[PBEsol] Y10CuAu [I4/mmm], on the lattice of La10CuAu: theoretical band gap = 0.00 eV
[LDA] Ni1 Sr1 [P6_3/mmc]: theoretical band gap = 0.00 eV